SiH4(a) → SiH3(a) + H(a) on the Mo(321) surface with a preadsorbed fluorine density of 10.8 atoms/nm², cell cross-section 1.11 nm^2
functional: r²SCAN+rVV10//rev-vdW-DF2
remark: the same calculation in rev-vdW-DF2 missed its lab check on clean surfaces' barriers; the saddle has no imaginary mode on a rigid slab; the layer rearranges into a higher form than its reference, and a lower one may exist; the clean surface's value is doubtful
change in transition-state energy from the clean surface, with both energies relative to the gas: 1.78 eV

step N2H4* + Cl* → NH2NH* + HCl* on Ir(111) with a preadsorbed Cl coverage of 7.8 nm⁻², cell cross-section 1.03 nm^2
functional: optB88-vdW//rev-vdW-DF2
remark: the same calculation in rev-vdW-DF2 missed its lab check on clean surfaces' barriers; the barrier may be too high, as the path starts above the reactants' lowest state; the layer rearranges into a higher form than its reference, and a lower one may exist; the search may have missed a lower arrangement of the layer; it binds differently on the clean surface
change in transition-state energy from the clean surface, with both energies relative to the gas: 0.31 eV